Simulation summary

## D022 TiAl3 in I4/mmm, at 4.5 GPa
PBE results
density of states within about 0.2 eV of the Fermi level: 0.417 states/eV per atom
mean Fermi velocity: 4.727 10⁵ m/s

## half-Heusler TiFeSb
PBEsol results
density of states within about 0.2 eV of the Fermi level: 1.165 states/eV per atom
mean Fermi velocity: 1.872 10⁵ m/s
spin polarisation near the Fermi level: -64.37 %
largest spin moment on one atom: 0.970 μB
Drude plasma energy (mean over directions): 2.802 eV
resistivity times mean free path, ρλ (mean over directions): 13.13 10⁻¹⁶ Ω m²

## Mg2InSbO2 in I4/mmm, tetragonal, pressure: 4 GPa
WC results
density of states within about 0.2 eV of the Fermi level: 0.178 states/eV per atom

## Th2Sn in I4/mcm
r²SCAN results
density of states within about 0.2 eV of the Fermi level: 0.679 states/eV per atom